{"compound": "AlPt₂", "space_group": "Pmma", "method": "rMS-RPBEl", "electronic density of states near the Fermi level (within about 0.4 eV) [states/eV per atom]": 0.242}
{"compound": "PtNbS₂TeSe", "space_group": "P1", "method": "BEEF-vdW", "electronic density of states near the Fermi level (within about 0.4 eV) [states/eV per atom]": 0.523}
{"compound": "Sn₄VTe₁₀", "space_group": "P3̄m1", "system": "-1% strain applied along the [112̄0] axis", "method": "rVV10", "electronic density of states near the Fermi level (within about 0.4 eV) [states/eV per atom]": 0.780, "spin polarization around the Fermi energy [%]": 20.95, "maximum site-projected spin moment [μB]": 1.964, "strain energy [meV per atom]": -0.198, "longitudinal stress in uniaxial tension (+) or compression (−) [GPa]": -0.046}
{"compound": "SnHg5S3TeSe2", "space_group": "Cm", "method": "r2SCAN", "electronic density of states near the Fermi level (within about 0.4 eV) [states/eV per atom]": 0.197}
{"compound": "MnMg₆As₂", "space_group": "P3", "method": "mBEEF", "electronic density of states near the Fermi level (within about 0.4 eV) [states/eV per atom]": 0.458, "spin polarization around the Fermi energy [%]": -22.56, "maximum site-projected spin moment [μB]": 4.018}
{"compound": "Co₆USc₃Ge₂", "space_group": "P3m1", "system": "biaxially strained by +3% in the (0001) plane", "method": "SCAN+rVV10", "electronic density of states near the Fermi level (within about 0.4 eV) [states/eV per atom]": 0.880}
{"compound": "Mo₃TiS₆Te₂", "space_group": "P3m1", "method": "vdW-DF2", "electronic density of states near the Fermi level (within about 0.4 eV) [states/eV per atom]": 0.243}
{"compound": "Pd₂Co", "space_group": "Cmcm", "system": "UUDD spin arrangement", "method": "LDA", "electronic density of states near the Fermi level (within about 0.4 eV) [states/eV per atom]": 1.665, "maximum site-projected spin moment [μB]": 1.759, "energy relative to the state initialized with parallel spins [meV per Co atom]": 173.7}
{"compound": "FeAlO4", "space_group": "P21/c", "method": "r2SCAN", "remark": "not the ground state", "electronic density of states near the Fermi level (within about 0.4 eV) [states/eV per atom]": 0.128, "spin polarization around the Fermi energy [%]": -66.21, "maximum site-projected spin moment [μB]": 2.282}
{"compound": "Sc4Mn2Fe2Si3Ge", "space_group": "Pm", "system": "+3% biaxial strain in the (010) plane", "method": "PBEsol", "electronic density of states near the Fermi level (within about 0.4 eV) [states/eV per atom]": 0.707, "spin polarization around the Fermi energy [%]": 3.04, "maximum site-projected spin moment [μB]": 1.579, "strain energy [meV per atom]": 10.88, "mean biaxial stress (tension positive) [GPa]": 4.122}
{"compound": "CrV2CN2", "space_group": "Fmmm", "method": "LDA", "electronic density of states near the Fermi level (within about 0.4 eV) [states/eV per atom]": 0.778, "maximum site-projected spin moment [μB]": 1.139}
{"compound": "W6CoPtNi4", "space_group": "Amm2", "system": "-3% biaxial strain in the (100) plane", "method": "PBEsol", "electronic density of states near the Fermi level (within about 0.4 eV) [states/eV per atom]": 0.797, "strain energy [meV per atom]": 49.19, "mean biaxial stress (tension positive) [GPa]": -20.35}
{"compound": "PbSi₆C₃Ge₄", "space_group": "Imm2", "method": "r2SCAN", "electronic density of states near the Fermi level (within about 0.4 eV) [states/eV per atom]": 0.177}
{"compound": "Ga₃In₈", "space_group": "C2/m", "system": "lattice parameters set to In₈Sn₃ values", "method": "r2SCAN", "remark": "doubtful: the k-mesh, or the interpolation on it, may be too coarse", "electronic density of states near the Fermi level (within about 0.4 eV) [states/eV per atom]": 0.473}
{"compound": "Ru₄YSi₆", "space_group": "I4̄2m", "system": "-3% strain applied along the [110] axis", "method": "AM05", "electronic density of states near the Fermi level (within about 0.4 eV) [states/eV per atom]": 0.360}
{"compound": "TiTa2WS8", "space_group": "P2/m", "method": "r2SCAN+D3(BJ)-ATM", "electronic density of states near the Fermi level (within about 0.4 eV) [states/eV per atom]": 0.454}
{"compound": "Ni₇PtCoPd₃", "space_group": "Pmm2", "method": "vdW-DF-cx", "electronic density of states near the Fermi level (within about 0.4 eV) [states/eV per atom]": 1.457, "spin polarization around the Fermi energy [%]": -64.82, "maximum site-projected spin moment [μB]": 1.846}
{"compound": "TaPd9Ga2", "space_group": "I4/mmm", "system": "I4/mmm order with 67% unlike pairs", "method": "HSEsol", "electronic density of states near the Fermi level (within about 0.4 eV) [states/eV per atom]": 0.271}
{"compound": "Co₃Fe₃Mn₂Hf₄", "space_group": "P1̄", "method": "PBEsol", "electronic density of states near the Fermi level (within about 0.4 eV) [states/eV per atom]": 1.196, "spin polarization around the Fermi energy [%]": -4.82, "maximum site-projected spin moment [μB]": 1.640}
{"compound": "Pb₃Si₁₃", "space_group": "R3m", "system": "+3% strain applied along the [0001] axis", "method": "MS0", "electronic density of states near the Fermi level (within about 0.4 eV) [states/eV per atom]": 0.138}
{"compound": "In₄Au₅AgSb₄", "space_group": "P1̄", "system": "under 6 GPa pressure", "method": "BEEF-vdW", "electronic density of states near the Fermi level (within about 0.4 eV) [states/eV per atom]": 0.354}
{"compound": "C18H10Cl2As2O4", "space_group": "P21/c", "method": "r2SCAN+rVV10", "electronic density of states near the Fermi level (within about 0.4 eV) [states/eV per atom]": 0.070}
{"compound": "W2IrRh3Al2", "space_group": "Cmmm", "method": "SCAN", "electronic density of states near the Fermi level (within about 0.4 eV) [states/eV per atom]": 0.299}
{"compound": "Bi₆Sn₃Ce₂La", "space_group": "C2/m", "system": "+3% strain applied along the [010] axis", "method": "r2SCAN", "electronic density of states near the Fermi level (within about 0.4 eV) [states/eV per atom]": 1.389, "strain energy [meV per atom]": 3.451, "longitudinal stress in uniaxial tension (+) or compression (−) [GPa]": 1.116}
{"compound": "CuAgCo₂", "space_group": "R3̄m", "system": "moments aligned in the same direction", "method": "WC", "electronic density of states near the Fermi level (within about 0.4 eV) [states/eV per atom]": 1.049, "spin polarization around the Fermi energy [%]": -71.07, "maximum site-projected spin moment [μB]": 1.736}
{"compound": "In12C2P3N", "space_group": "P1", "method": "LDA", "electronic density of states near the Fermi level (within about 0.4 eV) [states/eV per atom]": 0.283}
{"compound": "Pd₂WTiSi₂", "space_group": "P2₁/m", "system": "lattice parameters set to TiWNi₂Si₂ values", "method": "LAK", "electronic density of states near the Fermi level (within about 0.4 eV) [states/eV per atom]": 0.487}
{"compound": "Ni₉ScMg₂", "space_group": "R3̄m", "system": "(0001)-plane biaxial strain: +2%, cell clamped out of plane", "method": "GAM", "electronic density of states near the Fermi level (within about 0.4 eV) [states/eV per atom]": 1.079, "spin polarization around the Fermi energy [%]": -46.09, "maximum site-projected spin moment [μB]": 0.410}
{"compound": "L12 Pd₃Fe", "system": "moments aligned ferromagnetically", "measured": "Pd3Fe (Cu3Au type, Pm-3m): ordered moment = 3.1 μB (for Fe, atomically ordered, neutron diffraction)", "method": "rSCAN", "electronic density of states near the Fermi level (within about 0.4 eV) [states/eV per atom]": 0.700, "spin polarization around the Fermi energy [%]": -43.99, "maximum site-projected spin moment [μB]": 3.445}
{"compound": "Ni₄Zr₂HfGe₄", "space_group": "Immm", "method": "BEEF-vdW", "electronic density of states near the Fermi level (within about 0.4 eV) [states/eV per atom]": 0.447}
{"compound": "LiTaO2", "space_group": "P3m1", "system": "P3m1 order with 25% unlike pairs", "method": "MVS", "electronic density of states near the Fermi level (within about 0.4 eV) [states/eV per atom]": 0.259}
{"compound": "Ni₂SnSeS₂", "space_group": "C2/m", "method": "r2SCAN-L", "electronic density of states near the Fermi level (within about 0.4 eV) [states/eV per atom]": 0.530}